DFT results

formula & case & method & mean bond length of Zr (inside a domain) [Å] & mean bond length of Zr (at the wall) [Å] & mean bond length of Zr (at the moving wall's transition state) [Å] \\
\hline
the 180° domain wall on (010) in polar orthorhombic (Pca21) ZrO2 & with the tetragonal pattern kept and the polar layers shifted by half a cell, strained across the polar axis by +3% along a and 0% along b & r2SCAN+rVV10 & 2.177 & 2.218 & 2.164 \\